Simulation summary

Calculations on a surface O atom (bonded to Hf, and to W of the adsorbate; 1.1 Å above the adsorbate-free surface's top heavy atom) beside intact adsorbed WF6 on bare, unpassivated (001) surface of the monoclinic polymorph of HfO₂ (adsorption density 0.95 nm⁻²) with r2SCAN ΔSCF on r2SCAN+rVV10 geometries (remark: its lab check passed, but had no case like this; the surface is metastable, as it has a lower form; at best metastable, as a reacted form is lower; a bond of the surface opens) yield an initial-state term of ΔEB(O 1s) relative to the substrate line of 1.83 eV.